Ba6Se3TeS2 (space group C2/m), -3% biaxial strain in the (001) plane, other dimensions held | r²SCAN | E_strained − E_unstrained 21.41 meV/atom | average in-plane stress (tensile positive) -3.364 GPa
Al3BP3As (space group No. 25), biaxially strained by +0.5% in the (001) plane | r²SCAN | E_strained − E_unstrained 0.463 meV/atom | average in-plane stress (tensile positive) 0.812 GPa
V2Mn intermetallic (space group No. 139), biaxially strained by -0.5% in the (110) plane | PET-OMat-S (machine-learned potential) | E_strained − E_unstrained 0.636 meV/atom | average in-plane stress (tensile positive) -1.631 GPa
CaMgSeS (space group Amm2), -3.6% uniaxial strain along [010], other dimensions held | rSCAN | E_strained − E_unstrained 8.916 meV/atom | uniaxial stress σ (positive in tension) -3.362 GPa
pyrite-type MgO2, uniaxial strain ∥ [001]: +3% | GGA-PBEsol | E_strained − E_unstrained 5.378 meV/atom | uniaxial stress σ (positive in tension) 5.913 GPa
Hg2ZnSeTe2 (space group Imm2), -1.2% uniaxial strain along [100] | SOGGA11 | E_strained − E_unstrained 0.788 meV/atom | uniaxial stress σ (positive in tension) -0.549 GPa
tetragonal SrHfO3, biaxially strained by +3% in the (100) plane | r²SCAN | E_strained − E_unstrained 25.15 meV/atom | average in-plane stress (tensile positive) 9.346 GPa
Mg2Si (space group Fm-3m), +2% uniaxial strain along [111] | GGA-PBEsol | E_strained − E_unstrained 2.768 meV/atom | uniaxial stress σ (positive in tension) 2.074 GPa
TeO3 (space group R-3c), +1.6% uniaxial strain along [0001], other dimensions held | PET-OMat-S (machine-learned potential) | E_strained − E_unstrained 2.212 meV/atom | uniaxial stress σ (positive in tension) 3.622 GPa
ZrS3 (space group P21/m), -1.2% biaxial strain in the (001) plane | rev-vdW-DF2 | E_strained − E_unstrained 2.743 meV/atom | average in-plane stress (tensile positive) -1.785 GPa
K3F2Br (space group No. 71), uniaxial strain ∥ [100]: +1.5% | r²SCAN+rVV10 | E_strained − E_unstrained 0.379 meV/atom | uniaxial stress σ (positive in tension) 0.328 GPa
magnesium cadmium mercury telluride Mg2CdHgTe4 (space group No. 156), biaxially strained by -2% in the (0001) plane | GGA-PBEsol | E_strained − E_unstrained 5.802 meV/atom | average in-plane stress (tensile positive) -1.388 GPa
InAlPAs (space group No. 160), biaxially strained by +2% in the (0001) plane | GGA-PBEsol | E_strained − E_unstrained 8.376 meV/atom | average in-plane stress (tensile positive) 2.781 GPa
Ga2AlBP4 (space group No. 156), biaxially strained by +1.5% in the (10-10) plane | PET-MAD-S 1.6 (machine-learned potential) | E_strained − E_unstrained 5.548 meV/atom | average in-plane stress (tensile positive) 3.144 GPa
ZrSSe (space group No. 156), biaxially strained by +3% in the (0001) plane | rev-vdW-DF2 | E_strained − E_unstrained 17.67 meV/atom | average in-plane stress (tensile positive) 3.803 GPa
In3Ga5P2As6 (space group No. 160), (0001) plane strained biaxially by +1.6%, remaining dimensions unchanged | GGA-PBEsol | E_strained − E_unstrained 5.737 meV/atom | average in-plane stress (tensile positive) 2.306 GPa
GaAl2As2Sb (space group No. 119), uniaxial strain ∥ [100]: +0.75% | PET-OMat-S (machine-learned potential) | E_strained − E_unstrained 0.412 meV/atom | uniaxial stress σ (positive in tension) 0.665 GPa
GeSi5 (space group No. 156), biaxially strained by -1.5% in the (0001) plane | LDA | E_strained − E_unstrained 6.344 meV/atom | average in-plane stress (tensile positive) -3.420 GPa
α-AgGaO2 (space group R-3m), -3% biaxial strain in the (0001) plane, other dimensions held | r²SCAN | E_strained − E_unstrained 26.43 meV/atom | average in-plane stress (tensile positive) -12.28 GPa
ordered Si0.5Ge0.25Sn0.25 (space group No. 42), ε = +1.5% along [001], all other strain components zero | PET-OMat-S (machine-learned potential) | E_strained − E_unstrained 1.579 meV/atom | uniaxial stress σ (positive in tension) 1.387 GPa
strontium gallium tin silicide Sr3Ga2SnSi (space group No. 44), +1.5% [001]/[100] shear strain | PET-OMAD-S (machine-learned potential) | E_strained − E_unstrained 0.521 meV/atom | shear stress τ 0.394 GPa
B3 AlP, biaxially strained by -0.5% in the (110) plane | OFR2 | E_strained − E_unstrained 0.654 meV/atom | average in-plane stress (tensile positive) -0.904 GPa
copper indium aluminum selenide Cu2InAlSe4 (space group No. 82), biaxially strained by +1.5% in the (001) plane | LDA | E_strained − E_unstrained 2.173 meV/atom | average in-plane stress (tensile positive) 1.097 GPa
wurtzite BP, uniaxial strain ∥ [11-20]: +1.6% | GFN1-xTB (tight binding) | E_strained − E_unstrained 3.162 meV/atom | uniaxial stress σ (positive in tension) 5.233 GPa